First-principles data

AlCd2AgSe4 (I-42m) was studied in HSE06, where its computed direct gap Eg^dir equals 1.85 eV.

CsAsCl4 (P2_1) was studied in HSE06, where its computed direct gap Eg^dir equals 3.85 eV.